Sc₂IrAgAl₄ in Amm2, No. 38 (-1.5% biaxial strain in the (010) plane) was studied in PBEsol, where its mean atomic volume equals 17.0 Å³/atom.
MgPb3S3Se in R3m (+1.5% biaxial strain in the (0001) plane) was studied in AM05, where its mean atomic volume equals 24.8 Å³/atom.
Cr₃Hf₂Ta₃C₈ in P2/m, No. 10 was studied in r2SCAN (remark: doubtful), where its mean atomic volume equals 10.7 Å³/atom.
Within HSE06, Ba₂SrCaSe₃S in C2/m, No. 12 (C2/m order with 42% unlike pairs) is found to have a mean atomic volume of 31.5 Å³/atom.